Simulation summary

Compound  Theory  Remark  Electron Schottky barrier [eV]  Hole Schottky barrier [eV]
Au(110) [Fm-3m] contact to Ba₂ZnSb₂(011) [Ibam], fit 4  r2SCAN+rVV10 with HSE06 band edges  this method failed a lab check: a barrier's change between two metals on one substrate  0.574  0.0415